Simulation summary

Formula	Space group	Method	dip position in the reflection spectrum [nm]	Reflectivity at the dip [%]
BaPt6B4	P-3m1, trigonal	r²SCAN	390	33
MnAu5Zn4	P4/mmm, tetragonal	r²SCAN	460	60
La2PdPt3Al2	P3m1, trigonal	r²SCAN	520	37
C18H8N5S2	P2_1/m, monoclinic	r²SCAN+rVV10	530	8
La3Rh2Ga9	Immm, orthorhombic	r²SCAN	630	54
MgZr4	I4/m, tetragonal	r²SCAN	420	53
WFe4Ni	F-43m, cubic	r²SCAN	480	52
C10H8Br4Cu2S8	P2_1/c, monoclinic	r²SCAN+rVV10	690	10